| crystal | space group | system | method | vacuum work function [eV] |
|---|---|---|---|---|
| Ba2TiTaO6 (barium titanium tantalum oxide) | Fm-3m, no. 225 | (110) facet | r2SCAN meta-GGA | 3.19 |
| Tl2Hf4N3 | P-3m1 | (0001) surface | r2SCAN meta-GGA | 4.27 |